DFT results

Pb4Sb2S5Te2 [R-3m, rhombohedral], uniaxially strained by -0.8% along [1-100] | vdW-DF-cx | volume 27.8 Å³ per atom
Mo2Hf2S3Te5 [Pm, monoclinic] | PBE+D3(BJ) | volume 23.7 Å³ per atom
PdScSb [F-43m, cubic], cell parameters taken from ScNiSb | PET-OMAD-S (machine-learned potential) | longitudinal speed of sound in a polycrystal 5.660 km/s | transverse speed of sound in a polycrystal 2.680 km/s | elastic Debye temperature 340.5 K
Zn2SnMgO4 [P-42m, tetragonal] | PBE+D3 (remark: doubtful) | electron effective mass 0.41 electron masses